DFT results

Rb₄HI₂Cl (Cmmm) / DFT (r2SCAN) / mean nearest-neighbour (NN) distance of iodine for a coordination number of 6: 3.581 Å
Cs6Au2I3Br (C2) / hybrid DFT (HSE06) / mean nearest-neighbour (NN) distance of iodine for a coordination number of 6: 3.867 Å / mean nearest-neighbour (NN) distance of bromine for a coordination number of 6: 3.734 Å